crystal & system & method & remark & gain ΔN$_s$ in sphere-integrated s-state occupation, referenced to the same atom in the defect-free system \\
\hline
amorphous indium gallium zinc oxide with an atomic ratio of In:Ga:Zn = 3:2:1 & Ga atom (with a share of the trapped electrons; neighbours O at 1.85, 1.89 and 2.02 Å; nearest metal In at 2.63 Å; 1.53 Å from the defect) at an O vacancy (charge 0; the missing O was bonded to 1 In and 2 Ga; nearest metals Ga at 1.5 Å, In at 1.9 Å, Ga at 2.2 Å, Ga at 3.4 Å and Ga at 3.5 Å) & r²SCAN & a learned potential made the glass & 0.11 \\